First-principles data

HfTiNi3CuGa2 in P3m1, 2 + 2 superlattice by r²SCAN-L → electronic density of states near the Fermi level (within about 0.4 eV) 0.537 states/eV per atom